Simulation summary

BaAg2Ge2 [#139]; r²SCAN+SOC; density of states within about 0.4 eV of the Fermi level 0.354 states/eV per atom
CdI2-type TiTe2, aluminum on the titanium site, substitution level 1/9; rVV10; density of states within about 0.4 eV of the Fermi level 0.532 states/eV per atom
Mg2Pd3Si [#166], aluminum on the silicon site, substitution level 1/4; r²SCAN+SOC; density of states within about 0.4 eV of the Fermi level 0.270 states/eV per atom
D019 Ti3Sn [P63/mmc], In substituting for Sn, 1 in 6; PBEsol; density of states within about 0.4 eV of the Fermi level 1.201 states/eV per atom
hexagonal PtSn, iridium on the platinum site, substitution level 1/16; vdW-DF-cx (remark: doubtful); density of states within about 0.4 eV of the Fermi level 0.350 states/eV per atom
Ag7Al [#123], zinc on the aluminum site, substitution level 1/4; HSE06 (remark: doubtful); density of states within about 0.4 eV of the Fermi level 0.263 states/eV per atom
1T-ZrTe2 [#164]; r²SCAN; density of states within about 0.4 eV of the Fermi level 0.248 states/eV per atom
NbPtS3Se [#6], neutral vacant sulfur site (site 3 of 3), 24-atom supercell; rev-vdW-DF2; density of states within about 0.4 eV of the Fermi level 0.299 states/eV per atom
Ti5ReMo2 [#25]; LDA; density of states within about 0.4 eV of the Fermi level 1.402 states/eV per atom
C15 TaV2 [#227], magnesium on the vanadium site, substitution level 1/16; HSE06; density of states within about 0.4 eV of the Fermi level 0.694 states/eV per atom
Ni2AgTe3 [#164]; r²SCAN+rVV10; density of states within about 0.4 eV of the Fermi level 0.305 states/eV per atom
InB4Sb5 [#8], germanium on the boron site (site 2 of 2), substitution level 1/12; r²SCAN+SOC; density of states within about 0.4 eV of the Fermi level 0.151 states/eV per atom
MgGa12 [#204], neutral boron interstitial, 52-atom supercell; PBEsol; density of states within about 0.4 eV of the Fermi level 0.395 states/eV per atom
Sc3Pd12Sn [#123], neutral vacant palladium site (site 5 of 5), 32-atom supercell; PBEsol; density of states within about 0.4 eV of the Fermi level 0.589 states/eV per atom
Ga6N5Sb [Pm]; r²SCAN+SOC; density of states within about 0.4 eV of the Fermi level 0.102 states/eV per atom
Zr2CoNiPd2Ge3 [Amm2]; HSE12s; density of states within about 0.4 eV of the Fermi level 0.441 states/eV per atom
Zr6N5 [#12]; r²SCAN+SOC; density of states within about 0.4 eV of the Fermi level 0.359 states/eV per atom
BaCa2Au2 [#36], neutral vacant gold site (7-fold site), 30-atom supercell; WC; density of states within about 0.4 eV of the Fermi level 0.681 states/eV per atom
Fe2Co2PtNi [P3m1], neutral Pt-on-Ni antisite, 36-atom cell; PBEsol; density of states within about 0.4 eV of the Fermi level 0.800 states/eV per atom; spin polarisation near the Fermi level -20.11 %; net spin moment of the cell 56.87 μB; largest spin moment on one atom 2.770 μB
L21 TaCo2Al, bismuth on the tantalum site, substitution level 1/8; LDA; density of states within about 0.4 eV of the Fermi level 0.847 states/eV per atom; spin polarisation near the Fermi level -7.75 %; net spin moment of the cell 8.949 μB; largest spin moment on one atom 0.664 μB
Ti2TaAl9 [Fmmm], neutral Al vacancy (site 2 of 4), 36-atom cell; OFR2; density of states within about 0.4 eV of the Fermi level 0.449 states/eV per atom
MgScPdNi [F-43m]; HSE06; density of states within about 0.4 eV of the Fermi level 0.490 states/eV per atom
Cu2HgSnSTe3 [#8], cadmium on the mercury site, substitution level 1/4; r²SCAN+SOC; density of states within about 0.4 eV of the Fermi level 0.103 states/eV per atom
TaRh3Co3Al [#38]; r²SCAN; density of states within about 0.4 eV of the Fermi level 0.955 states/eV per atom